DFT results

RbEuSb (P4/nmm, No. 129), Mössbauer hyperfine parameters of 121Sb
functional: r2SCAN+rVV10
isomer shift against InSb (Sb): 1.21 mm/s
quadrupole coupling (Sb): -2.29 mm/s
field gradient Vzz (Sb): 5.23 ×10²¹ V/m²
field gradient's asymmetry (Sb): 0.00

milotaite (PdSbSe), Mössbauer hyperfine parameters of 121Sb
functional: DFT (r2SCAN)
isomer shift against InSb (Sb): -2.47 mm/s
quadrupole coupling (Sb): -10.61 mm/s
field gradient Vzz (Sb): 24.2 ×10²¹ V/m²
field gradient's asymmetry (Sb): 0.00

Ca2Pd4SbAs3 (P-4m2), 121Sb Mössbauer spectrum
functional: DFT (r2SCAN)
isomer shift against InSb (Sb): -0.60 mm/s
quadrupole coupling (Sb): 7.50 mm/s
field gradient Vzz (Sb): -17.1 ×10²¹ V/m²
field gradient's asymmetry (Sb): 0.00

La₂PbSb (Cmcm, No. 63), Mössbauer hyperfine parameters of 121Sb
functional: r2SCAN+rVV10
isomer shift against InSb (Sb): 1.07 mm/s
quadrupole coupling (Sb): 1.71 mm/s
field gradient Vzz (Sb): -3.90 ×10²¹ V/m²
field gradient's asymmetry (Sb): 0.04

Ba₄SbI₃ (P2/c, No. 13), Mössbauer hyperfine parameters of 121Sb
functional: r2SCAN+rVV10
isomer shift against InSb (Sb): 1.10 mm/s
quadrupole coupling (Sb): 0.88 mm/s
field gradient Vzz (Sb): -2.01 ×10²¹ V/m²
field gradient's asymmetry (Sb): 0.49

Y₅Ga₂Sb (I4/mcm, No. 140), Mössbauer hyperfine parameters of 121Sb
functional: DFT (r2SCAN)
isomer shift against InSb (Sb): 1.69 mm/s
quadrupole coupling (Sb): 2.45 mm/s
field gradient Vzz (Sb): -5.60 ×10²¹ V/m²
field gradient's asymmetry (Sb): 0.00

Rh₂Sb (Fm3̄m, No. 225), Mössbauer hyperfine parameters of 121Sb
functional: DFT (r2SCAN)
isomer shift against InSb (Sb): 2.89 mm/s
quadrupole coupling (Sb): 0.00 mm/s

IrIn6Sb2 (P-62m), 121Sb Mössbauer spectrum
functional: r2SCAN+rVV10
isomer shift against InSb (Sb): -1.50 mm/s
quadrupole coupling (Sb): 2.65 mm/s
field gradient Vzz (Sb): -6.03 ×10²¹ V/m²
field gradient's asymmetry (Sb): 0.00

Y₄AlSbS₉ (Aea2, No. 41), Mössbauer hyperfine parameters of 121Sb
functional: DFT (r2SCAN)
isomer shift against InSb (Sb): -4.59 mm/s
quadrupole coupling (Sb): 11.30 mm/s
field gradient Vzz (Sb): -25.8 ×10²¹ V/m²
field gradient's asymmetry (Sb): 0.65

Ag₂SbTe₅ (P1̄, No. 2), Mössbauer hyperfine parameters of 121Sb
functional: r2SCAN+rVV10
isomer shift against InSb (Sb): -4.02 mm/s
quadrupole coupling (Sb): -2.96 mm/s
field gradient Vzz (Sb): 6.75 ×10²¹ V/m²
field gradient's asymmetry (Sb): 0.04

HfFeSb (F4̄3m, No. 216), Mössbauer hyperfine parameters of 121Sb
functional: DFT (r2SCAN)
isomer shift against InSb (Sb): 2.95 mm/s
quadrupole coupling (Sb): 0.00 mm/s

NiAs-type TiSb, Mössbauer hyperfine parameters of 121Sb
functional: DFT (r2SCAN)
isomer shift against InSb (Sb): 1.33 mm/s
quadrupole coupling (Sb): -1.53 mm/s
field gradient Vzz (Sb): 3.49 ×10²¹ V/m²
field gradient's asymmetry (Sb): 0.01

Y₃Ag₃SbS₈ (R3̄m, No. 166), Mössbauer hyperfine parameters of 121Sb
functional: DFT (r2SCAN)
isomer shift against InSb (Sb): -3.52 mm/s
quadrupole coupling (Sb): 1.31 mm/s
field gradient Vzz (Sb): -2.99 ×10²¹ V/m²
field gradient's asymmetry (Sb): 0.00

CaY2Sb2 (P4/mbm), 121Sb Mössbauer spectrum
functional: r2SCAN+rVV10
isomer shift against InSb (Sb): 1.48 mm/s
quadrupole coupling (Sb): -0.29 mm/s
field gradient Vzz (Sb): 0.65 ×10²¹ V/m²
field gradient's asymmetry (Sb): 0.09

NdScSb (I4/mmm, No. 139), Mössbauer hyperfine parameters of 121Sb
functional: r2SCAN+rVV10
isomer shift against InSb (Sb): 1.85 mm/s
quadrupole coupling (Sb): -0.17 mm/s
field gradient Vzz (Sb): 0.39 ×10²¹ V/m²
field gradient's asymmetry (Sb): 0.00

FrSbO₃ (R3̄, No. 148), Mössbauer hyperfine parameters of 121Sb
functional: r2SCAN+rVV10
isomer shift against InSb (Sb): 7.77 mm/s
quadrupole coupling (Sb): -0.87 mm/s
field gradient Vzz (Sb): 1.98 ×10²¹ V/m²
field gradient's asymmetry (Sb): 0.00